First-principles data

Compound & Space group & Case & Method & Result \\
\hline
Al2Ga3Sb5 (11-20) surface & R3m & 6.6 Å film & PBE & avg. NN distance rNN 2.689 Å; z_max − z_min of the slab's atomic positions 4.930 Å; closest atom–atom distance 2.675 Å \\
ZnSn3O4 & Pmm2 & nanosheet, 2 layers & HSE06@PBE & calculated lowest direct band-gap energy E_dir 2.278 eV \\